Simulation summary

| Formula | Symmetry | System | Functional | Remark | Result |
|---|---|---|---|---|---|
| tetragonal ZnYSn2 | #123 | - | r²SCAN+SOC | - | volume 23.2 Å³ per atom |
| TmLa2O4I | P4/mmm | - | GGA-PBEsol | - | energy of formation -3.10 eV per atom |
| trigonal MgCd2Te3 | #164 | - | PET-OMAD-S (machine-learned potential) | - | volume 26.6 Å³ per atom |
| InGaV2O8 | C2/m | - | HSE | - | volume 12.5 Å³ per atom |
| AuNi2 | I4/mmm | - | GGA-PBEsol | - | bulk modulus 200 GPa |
| trigonal B4P3Sb | #156 | +0.5% uniaxial strain along [1-100] | HSE12s | - | theoretical smallest direct gap 1.863 eV; energy relative to the unstrained cell 0.359 meV/atom; uniaxial stress, positive in tension 1.772 GPa |
| orthorhombic TaNb2Ge6 | #21 | - | PET-OMat-S (machine-learned potential) | - | shear modulus (Hill average) 92.64 GPa; Young's modulus (Hill average) 229.3 GPa; Poisson's ratio (Hill average) 0.238; longitudinal speed of sound in a polycrystal 5.474 km/s; transverse speed of sound in a polycrystal 3.211 km/s; elastic Debye temperature 416.5 K |
| tetragonal Rb2InH5 | #107 | - | HISS | - | theoretical band gap 2.86 eV |
| orthorhombic InAlPAs | #25 | +1% biaxial strain in the (001) plane | M06-SX | - | theoretical band gap 1.92 eV |
| trigonal H2Sb2ZrO6 | #164 | - | r²SCAN+D3(BJ) | - | energy of formation -1.50 eV per atom |
| B2 NiMn | #221 | +1.6% uniaxial strain along [110], other dimensions held | GGA-PBEsol | - | lowest optical phonon at the zone centre (negative if imaginary) 244.2 cm⁻¹ |
| InGaAlAs3 | Cc | - | GGA-PBEsol | doubtful | mean electronic relative permittivity 12.69; long-wavelength refractive index (mean over directions) 3.562 |